Calculated properties

crystal  system  theory  remark  core-level C 1s binding-energy shift (relative to C bonded to 3 H and N in gaseous HNMe2, after adding the adsorbate-free surface's work function) [eV]
adsorbate-free Rh (111) facet  C atom (in C2H5N; bonded to 3 H and N) of the adsorbed product of the step NMe2* → MeN=CH2* + H* (earlier: NMe2 is adsorbed alone), coverage 1.01 per nm²  PBEsol ΔSCF on r2SCAN+rVV10 geometries  not checked against measurements; the product may have lower forms  -1.16